Simulation summary

[HSE06] a-Si–Ti–O (31.7 at.% Si, 1.7 at.% Ti and 66.7 at.% O) (remark: a learned potential made the glass): calculated gap with tail states = 5.72 eV
[r2SCAN] amorphous Ge39Te50Se11 (remark: a learned potential made the glass): static dielectric constant = 21.9
[r2SCAN with HSE06's shift] a-Si–Y–O (27.6 at.% Si, 6.9 at.% Y and 65.5 at.% O) (remark: a learned potential made the glass): calculated Tauc gap = 6.65 eV, refractive index at 633 nm = 1.593
[r2SCAN] amorphous Hf60Ba35Sc5 oxide (remark: a learned potential made the glass): static dielectric constant = 17.4
[r2SCAN with HSE06's shift] a-Si–Sr–Al–Zr–O–N (12 at.% Si, 11.1 at.% Sr, 9.9 at.% Al, 9.9 at.% Zr, 32 at.% O and 25.1 at.% N) (remark: a learned potential made the glass): calculated Tauc gap = 3.79 eV, refractive index at 633 nm = 1.997
[r2SCAN with HSE06's shift] a-Si–Al–O–N (29.9 at.% Si, 8.4 at.% Al, 40.1 at.% O and 21.6 at.% N) (remark: a learned potential made the glass): calculated Tauc gap = 5.21 eV, refractive index at 633 nm = 1.707
[r2SCAN+rVV10] a-GeSiSbSe (atomic ratio Ge:Si:Sb:Se = 12:7:22:59) (remark: a learned potential made the glass): density = 4.580 g/cm³, Young's modulus = 15.4 GPa, mean coordination = 2.62, mean bond length = 2.504 Å, formation energy = -0.221 eV/atom
[r2SCAN+rVV10] a-Ge₅Se₂S₃ (remark: a learned potential made the glass): density = 4.157 g/cm³, Young's modulus = 36.7 GPa, mean coordination = 2.97, mean bond length = 2.412 Å, formation energy = -0.144 eV/atom
[r2SCAN+rVV10] a-Ga–Zn–O (23 at.% Ga, 21.2 at.% Zn and 55.8 at.% O) (remark: a learned potential made the glass): density = 5.268 g/cm³, Young's modulus = 98.2 GPa, mean coordination of the cations = 4.39, mean bond length = 1.934 Å, formation energy = -1.80 eV/atom
[r2SCAN] a-Al–Hf–O (29.9 at.% Al, 8.4 at.% Hf and 61.7 at.% O) (remark: a learned potential made the glass): static dielectric constant = 11.1
[r2SCAN with HSE06's shift] a-Sn–Ge–Zn–O (18 at.% Sn, 10.1 at.% Ge, 7.9 at.% Zn and 64 at.% O) (remark: a learned potential made the glass): refractive index at 633 nm = 1.975
[r2SCAN+D3] amorphous Ge30Sb22Te34.6S13.4 (remark: a learned potential made the glass): formation energy = -0.0125 eV/atom
[r2SCAN with HSE06's shift] a-Sn–Mg–In–Ga–O (14.5 at.% Sn, 10.2 at.% Mg, 9 at.% In, 5.5 at.% Ga and 60.9 at.% O) (remark: a learned potential made the glass): calculated Tauc gap = 2.64 eV, refractive index at 633 nm = 1.972
[r2SCAN] a-Si–Al–O–N (30.5 at.% Si, 8.6 at.% Al, 34.7 at.% O and 26.2 at.% N) (remark: a learned potential made the glass): static dielectric constant = 7.09
[r2SCAN] a-Hf–Ta–O (15.4 at.% Hf, 15.4 at.% Ta and 69.2 at.% O) (remark: a learned potential made the glass): static dielectric constant = 20.3
[r2SCAN+rVV10] a-In–Zn–W–O (34 at.% In, 3.6 at.% Zn, 2 at.% W and 60.5 at.% O) (remark: a learned potential made the glass): density = 6.914 g/cm³, Young's modulus = 107 GPa, mean coordination of the cations = 5.58, mean bond length = 2.136 Å, formation energy = -1.80 eV/atom
[r2SCAN] a-GeAsSe (atomic ratio Ge:As:Se = 28:21:51) (remark: a learned potential made the glass): static dielectric constant = 11.9
[r2SCAN] amorphous Fe73Co15P12 (remark: a learned potential made the glass): density = 7.473 g/cm³, mean coordination = 12.5, mean bond length = 2.566 Å, formation energy = -0.0397 eV/atom
[r2SCAN] a-GeSbSe (atomic ratio Ge:Sb:Se = 30:16:54) (remark: a learned potential made the glass): static dielectric constant = 19.3
[r2SCAN with HSE06's shift] a-Y–Zr–Nb–O (20.4 at.% Y, 14.2 at.% Zr, 1.8 at.% Nb and 63.6 at.% O) (remark: a learned potential made the glass): calculated Tauc gap = 4.88 eV, refractive index at 633 nm = 2.082
[a learned potential] a-AsTeSe (atomic ratio As:Te:Se = 27:10.9:62): density = 4.424 g/cm³, number density = 32.02 atoms/nm³, mean coordination = 2.286
[r2SCAN with HSE06's shift] a-Si–Al–Ba–O–N (26.4 at.% Si, 6.8 at.% Al, 6.8 at.% Ba, 40.8 at.% O and 19.2 at.% N) (remark: a learned potential made the glass): calculated Tauc gap = 5.12 eV, refractive index at 633 nm = 1.746
[r2SCAN with HSE06's shift] a-GeTeSe (atomic ratio Ge:Te:Se = 33:14:53) (remark: a learned potential made the glass; this method failed a lab check: Tauc gap, between like materials): calculated Tauc gap = 1.28 eV
[r2SCAN with HSE06's shift] amorphous Nb61Zr39 oxide (remark: a learned potential made the glass): calculated Tauc gap = 4.24 eV, refractive index at 633 nm = 2.209